| Formula | System | Functional | Remark | Result |
|---|---|---|---|---|
| aqueous cleavage of the Ge-O bond of GeF3-OSi(OH)3 (a cluster model of a silicate of Ge) by water | 3 further explicit waters, in pure water, associative path | LC-ωPBE-D3(BJ)/SMD//B3LYP-D4 | this method missed its lab check | activation free energy at 25 °C (largest rise from the reactants or any earlier minimum) 48.8 kJ mol⁻¹; log10 k (Eyring, per bond, k in s⁻¹, 25 °C, pure water) 4.2 |
| the aqueous oxidation of the Si-Si bond of Si(OH)-Si at a corner of a ten-atom cage cut from silicon and capped with H, as on a (111) face (a cluster model of silicon) by H2O2 with HCl | 3 further explicit waters, etchant at 1 mol/L, its parts already together, multistep oxidation | PBE0-D3(BJ)/SMD//B3LYP-D4 | this method missed its lab check | activation free energy at 25 °C (largest rise from the reactants or any earlier minimum) 102.3 kJ mol⁻¹; log10(k_Eyring/s⁻¹) per bond at 25 °C with 1 mol/L pre-associated etchant -5.1 |
| the aqueous cleavage of the Si-Si bond of SiH2F-SiH3 (a cluster model of silicon) by OH⁻ with N(CH3)4⁺ | 3 further explicit waters, etchant at 1 mol/L, its parts already together, associative path | ωB97M-V/C-PCM//B3LYP-D4 | this method missed its lab check; rough, as its top isn't a saddle | activation free energy at 25 °C (largest rise from the reactants or any earlier minimum) 31.7 kJ mol⁻¹; log10(k_Eyring/s⁻¹) per bond at 25 °C with 1 mol/L pre-associated etchant 7.2 |
| the aqueous oxidation of the Si-C bond of Si(OSiH3)(OH)2-CH3 (a cluster model of a low-k organosilicate) by H2O2 with F⁻ | 3 further explicit waters, etchant at 1 mol/L, its parts already together, multistep oxidation | PBE0-D3(BJ)/SMD//B3LYP-D4 | this method missed its lab check | activation free energy at 25 °C (largest rise from the reactants or any earlier minimum) 142.2 kJ mol⁻¹; log10(k_Eyring/s⁻¹) per bond at 25 °C with 1 mol/L pre-associated etchant -12.1 |
| the aqueous cleavage of the Si-O bond of Si(CH3)(OH)2-OSiH3 (a cluster model of a low-k organosilicate) by H3PO4 | 2 further explicit waters, etchant at 1 mol/L, an alternative to the lowest path found, associative path | ωB97M-V/C-PCM//B3LYP-D4 | this method missed its lab check | activation free energy at 25 °C (largest rise from the reactants or any earlier minimum) 87.1 kJ mol⁻¹ |
| the aqueous oxidation of the Ge-Si bond of Ge(SiH3)(OH)F-SiH3 (a cluster model of SiGe) by HO2⁻ | 3 further explicit waters, etchant at 1 mol/L, an alternative to the lowest path found, multistep oxidation | PBE0-D3(BJ)/SMD//B3LYP-D4 | this method missed its lab check; rough, as a constrained structure stands in for a saddle; ωB97M-V's barriers for Ge and SiGe are far above those from measured etch rates | activation free energy at 25 °C (largest rise from the reactants or any earlier minimum) 38.3 kJ mol⁻¹ |
| the aqueous oxidation of the Ge-Si bond of Ge(SiH3)(OH)2-SiH3 (a cluster model of SiGe) by HO2⁻ | 1 further explicit water, etchant at 1 mol/L, a second alternative to the lowest path found, multistep oxidation | r2SCAN-D4/SMD//B3LYP-D4 | this method missed its lab check; rough, as a constrained structure stands in for a saddle; with so few waters the barrier may be far off; ωB97M-V's barriers for Ge and SiGe are far above those from measured etch rates | activation free energy at 25 °C (largest rise from the reactants or any earlier minimum) 20.4 kJ mol⁻¹ |
| aqueous-phase silicon–nitrogen bond scission by two HF in silicon nitride modeled as the Si(NHSiH3)F2-NHSiH3 cluster | 3 further explicit waters, etchant at 1 mol/L, its parts already together, an alternative to the lowest path found, associative path | r2SCAN-D4/SMD//B3LYP-D4 | this method missed its lab check; rough, as a constrained structure stands in for a saddle; ωB97M-V's Si-N barriers are far below those from measured etch rates | activation free energy at 25 °C (largest rise from the reactants or any earlier minimum) 47.8 kJ mol⁻¹ |
| aqueous-phase reaction of the OH⁻ anion with the cyclic silicon nitride cluster SiF2NH(SiH2NH)3 that breaks the Si–N bond of SiF2-NH | 3 further explicit waters, etchant at 1 mol/L, a second alternative to the lowest path found, associative path | r2SCAN-D4/SMD//B3LYP-D4 | this method missed its lab check; ωB97M-V's Si-N barriers are far below those from measured etch rates | activation free energy at 25 °C (largest rise from the reactants or any earlier minimum) 54.6 kJ mol⁻¹ |
| aqueous-phase silicon–nitrogen bond scission by two HF in silicon nitride modeled as the Si(NH2)(OH)2-N(SiH3)2 cluster | 3 further explicit waters, etchant at 1 mol/L, its parts already together, an alternative to the lowest path found, associative path | ωB97M-V/C-PCM//B3LYP-D4 | this method missed its lab check; ωB97M-V's Si-N barriers are far below those from measured etch rates | activation free energy at 25 °C (largest rise from the reactants or any earlier minimum) 36.9 kJ mol⁻¹ |
| solution-phase (water) cleavage of the Si–C bond in the SiC or SiCO model cluster Si(OH)F2–CH2SiH3 by two HF | 3 further explicit waters, etchant at 1 mol/L, its parts already together, an alternative to the lowest path found, associative path | ωB97M-V/SMD//B3LYP-D4 | this method missed its lab check | activation free energy at 25 °C (largest rise from the reactants or any earlier minimum) 145.8 kJ mol⁻¹ |
| aqueous cleavage of the Ge-Ge bond of GeH3-GeH3 (a cluster model of germanium) by water (helped by NH3) | 3 further explicit waters, etchant at 1 mol/L, direct path with no adduct | PBE0-D3(BJ)/SMD//B3LYP-D4 | this method missed its lab check; ωB97M-V's barriers for Ge and SiGe are far above those from measured etch rates | activation free energy at 25 °C (largest rise from the reactants or any earlier minimum) 127.5 kJ mol⁻¹; log10(k_Eyring/s⁻¹) per bond at 25 °C with 1 mol/L etchant -9.5 |
| aqueous cleavage of the Si-C bond of Si(OH)2-CH2 in the ring Si(OH)2CH2(SiH2CH2)2 (a cluster model of SiC or SiCO) by HF | 3 further explicit waters, etchant at 1 mol/L, associative path | ωB97M-V/SMD//B3LYP-D4 | this method missed its lab check; a lower path may exist | activation free energy at 25 °C (largest rise from the reactants or any earlier minimum) 169.9 kJ mol⁻¹; log10(k_Eyring/s⁻¹) per bond at 25 °C with 1 mol/L etchant -17.0; log10 k_Eyring (second order, per bond, k in L mol⁻¹ s⁻¹, dilute limit, 25 °C) -17.0 |
| aqueous etch step in which HF breaks the Si-O bond of the Ti-silicate cluster Si(OH)3-OTi(OH)3 | 3 further explicit waters, etchant at 1 mol/L, associative path | r2SCAN-D4/SMD//B3LYP-D4 | this method missed its lab check; the metal has fewer neighbors than in many solids, so may react far more easily than its film; the metal may hold too few waters; forms with a further bridge, which can be much lower, were left out | activation free energy at 25 °C (largest rise from the reactants or any earlier minimum) 42.5 kJ mol⁻¹; log10(k_Eyring/s⁻¹) per bond at 25 °C with 1 mol/L etchant 5.3 |
| Si–O bond-breaking reaction in aqueous H2F3⁻ etching of strained SiO2, modeled at Si(OH)2-O in the ring cluster Si(OH)2O(SiH2O) | 3 further explicit waters, etchant at 1 mol/L, associative path | ωB97M-V/SMD//B3LYP-D4 | this method missed its lab check | activation free energy at 25 °C (largest rise from the reactants or any earlier minimum) 23.2 kJ mol⁻¹; log10(k_Eyring/s⁻¹) per bond at 25 °C with 1 mol/L etchant 8.7; log10 k_Eyring (second order, per bond, k in L mol⁻¹ s⁻¹, dilute limit, 25 °C) 8.7 |
| aqueous cleavage of the Si-O bond of Si(OH)F2-OH by two HF | 3 further explicit waters, etchant at 1 mol/L, its parts already together, associative path | ωB97M-V/C-PCM//B3LYP-D4 | this method missed its lab check | activation free energy at 25 °C (largest rise from the reactants or any earlier minimum) 51.8 kJ mol⁻¹; log10(k_Eyring/s⁻¹) per bond at 25 °C with 1 mol/L pre-associated etchant 3.7 |
| neutral Si–N hydrolysis of SiF3-NHSiH3 (Si3N4 cluster model) in water | 4 further explicit waters, in pure water, associative path | PBE0-D3(BJ)/SMD//B3LYP-D4 | this method missed its lab check; rough, as its top isn't a saddle; ωB97M-V's Si-N barriers are far below those from measured etch rates | activation free energy at 25 °C (largest rise from the reactants or any earlier minimum) 27.1 kJ mol⁻¹; log10 k (Eyring, per bond, k in s⁻¹, 25 °C, pure water) 8.0 |
| Si-O bond of Si(OH)2-O in the Si(OH)2O(SiH2O)4 ring broken by aqueous H2F3⁻, as a cluster model of SiO2 | 3 further explicit waters, etchant at 1 mol/L, associative path | ωB97M-V/C-PCM//B3LYP-D4 | this method missed its lab check | activation free energy at 25 °C (largest rise from the reactants or any earlier minimum) 44.0 kJ mol⁻¹; log10(k_Eyring/s⁻¹) per bond at 25 °C with 1 mol/L etchant 5.1 |
| aqueous-phase Si–H bond breaking induced by NH2O⁻ in the SiH(GeH3)2–H cluster representing SiGe | 3 further explicit waters, etchant at 1 mol/L, associative path | ωB97M-V/SMD//B3LYP-D4 | this method missed its lab check | activation free energy at 25 °C (largest rise from the reactants or any earlier minimum) 75.0 kJ mol⁻¹; log10(k_Eyring/s⁻¹) per bond at 25 °C with 1 mol/L etchant -0.3; log10 k_Eyring (second order, per bond, k in L mol⁻¹ s⁻¹, dilute limit, 25 °C) -0.3 |
| aqueous oxidation of the Si-H bond of SiH3-H by peracetic acid with HF | 3 further explicit waters, etchant at 1 mol/L, its parts already together, one-step oxidation | r2SCAN-D4/SMD//B3LYP-D4 | this method missed its lab check | activation free energy at 25 °C (largest rise from the reactants or any earlier minimum) 84.9 kJ mol⁻¹; log10(k_Eyring/s⁻¹) per bond at 25 °C with 1 mol/L pre-associated etchant -2.1 |
| splitting of Sn(OH)2F-OSn(OH)3 (SnO2 model cluster) at the Sn–O bond by H2O2 (its O–O bond remaining unbroken) under aqueous conditions | 3 further explicit waters, etchant at 1 mol/L, a path on which the metal first binds the new group | r2SCAN-D4/SMD//B3LYP-D4 | this method missed its lab check; the metal has fewer neighbors than in many solids, so may react far more easily than its film; the metal may hold too few waters; ωB97M-V's barriers on metals are below measured ones; forms with a further bridge, which can be much lower, were left out | activation free energy at 25 °C (largest rise from the reactants or any earlier minimum) 49.2 kJ mol⁻¹; log10(k_Eyring/s⁻¹) per bond at 25 °C with 1 mol/L etchant 4.2 |
| the aqueous cleavage of the Si-C bond of Si(OH)2-CH2 in the ring Si(OH)2CH2(SiH2CH2) (a cluster model of SiC or SiCO) by F⁻ | 3 further explicit waters, etchant at 1 mol/L, associative path | DLPNO-CCSD(T)/CBS//B3LYP-D4 plus ωB97M-V/SMD solvation | this method missed its lab check | activation free energy at 25 °C (largest rise from the reactants or any earlier minimum) 68.8 kJ mol⁻¹; log10(k_Eyring/s⁻¹) per bond at 25 °C with 1 mol/L etchant 0.7 |
| SiH2(SiH3)-H + H2O (aqueous Si–H cleavage, NH3-assisted, Si cluster model) | 3 further explicit waters, etchant at 1 mol/L, associative path | LC-ωPBE-D3(BJ)/SMD//B3LYP-D4 | this method missed its lab check | activation free energy at 25 °C (largest rise from the reactants or any earlier minimum) 89.8 kJ mol⁻¹; log10(k_Eyring/s⁻¹) per bond at 25 °C with 1 mol/L etchant -2.9 |
| aqueous cleavage of the Si-Si bond of SiH2-Si on an edge of a ten-atom silicon cage capped with H, as on a (100) face (a cluster model of silicon), by HF with H3O⁺ | 3 further explicit waters, etchant at 1 mol/L, its parts already together, direct path with no adduct | PBE0-D3(BJ)/SMD//B3LYP-D4 | this method missed its lab check | activation free energy at 25 °C (largest rise from the reactants or any earlier minimum) 135.4 kJ mol⁻¹; log10(k_Eyring/s⁻¹) per bond at 25 °C with 1 mol/L pre-associated etchant -10.9 |